Simulation summary

* bare amorphous InGaZnO4, Cl atom (bonded to Zn, and to Zn of the surface) of intact adsorbed ZnCl2, coverage 0.86 per nm²: r²SCAN+rVV10 (remark: one small patch, and a learned potential made the glass) bond length d(Cl-Zn) 2.24 Å, Cl–Zn bond length to the surface 2.33 Å, height z (z = 0 at the top heavy atom of the adsorbate-free surface) 0.7 Å